1. gaseous Pt(CH2)(CH3)2Cp: ωB97M-V//ωB97X-D3(BJ) ground-state spin multiplicity 2
2. gaseous MoMeCl2⁺, cation of: dichloro(methyl)molybdenum: ωB97M-V//ωB97X-D3(BJ) spin multiplicity of the ground state 3
3. gaseous Zn(NHtBu)⁺, cation of: (tert-butylamido)zinc: ωB97M-V//ωB97X-D3(BJ) (remark: the ion is at best metastable) spin multiplicity of the ground state 1
4. gaseous MnF4⁻, anion of: manganese tetrafluoride: ωB97M-V//ωB97X-D3(BJ) spin multiplicity of the ground state 5
5. gaseous TaH2F, name: fluorodihydridotantalum: ωB97M-V//ωB97X-D3(BJ) spin multiplicity of the ground state 3
6. gaseous RhCp(thf), name: (cyclopentadienyl)(tetrahydrofuran)rhodium: ωB97M-V//ωB97X-D3(BJ) spin multiplicity of the ground state 3
7. gaseous Ir(iPr-amd)⁻, rearranged, anion of: (N,N'-diisopropylacetamidinato)iridium: ωB97M-V//ωB97X-D3(BJ) (remark: a ground state's spin is unsure) spin multiplicity of the ground state 2
8. gaseous AlF(NH2)⁻, anion of: amidofluoroaluminium: ωB97M-V//ωB97X-D3(BJ) spin multiplicity of the ground state 1
9. gaseous SnMe(vinyl), name: methyl(vinyl)tin: ωB97M-V//ωB97X-D3(BJ) spin multiplicity of the ground state 1
10. gaseous Pt(MeCp)Me⁺, cation of: methyl(methylcyclopentadienyl)platinum: ωB97M-V//ωB97X-D3(BJ) spin multiplicity of the ground state 2
11. gaseous TaHCl2⁻, anion of: dichlorohydridotantalum: ωB97M-V//ωB97X-D3(BJ) (remark: a ground state's spin is unsure) spin multiplicity of the ground state 4
12. gaseous Bi(NMe2)2⁻, anion of: bis(dimethylamido)bismuth: ωB97M-V//ωB97X-D3(BJ) spin multiplicity of the ground state 1
13. gaseous AsI2: ωB97M-V//PBE0-D3(BJ) ground-state spin multiplicity 2
14. gaseous AlEt2: ωB97M-V//PBE0-D3(BJ) ground-state spin multiplicity 2
15. gaseous GaMe(Me-amd)⁺, cation of: (N,N'-dimethylacetamidinato)(methyl)gallium: ωB97M-V//ωB97X-D3(BJ) spin multiplicity of the ground state 1
16. gaseous SnEt⁻, anion of: ethyltin: ωB97M-V//ωB97X-D3(BJ) spin multiplicity of the ground state 3